Simulation summary

r2SCAN+D4 run on TiSe₃ (No. 11) finished: calculated minimum direct energy gap = 0.24 eV
r2SCAN, for the best-conducting or the mean polarisation run on YSeS (No. 129) finished: lowest plasmon energy for the most conductive or the average polarisation = 2.54 eV
r2SCAN, of the electrons alone, at long wavelengths run on Mg₃BN₃ (No. 194) finished: n = 1.958, birefringence = 0.222
r2SCAN+rVV10 run on SrZrO₃ (No. 62) finished: mass density = 5.47 g cm⁻³, energy above the convex hull of competing phases = -41 meV/atom, crystal binding energy relative to isolated atoms = 6.95 eV atom⁻¹ [experimental value: density = 5.48 g/cm³]
GGA-PBEsol run on BaTl₅ (No. 191) finished: calculated bandgap = 0.00 eV
r²SCAN run on TlThSe (No. 129) finished: E_form = -1.14 eV atom⁻¹
r²SCAN run on Li₉Y (No. 123) finished: mass density = 1.14 g cm⁻³, energy above the convex hull of competing phases = 42 meV/atom, crystal binding energy relative to isolated atoms = 1.79 eV atom⁻¹, total density of states (TDOS) at EF = 0.51 per eV per atom
optB86b-vdW run on LuThO3Cl (P4/nmm) finished: mass density = 8.59 g cm⁻³